First-principles data

r²SCAN+rVV10 run on Ag2CdSiSe3S (Pc) finished: formation energy per atom = -0.46 eV atom⁻¹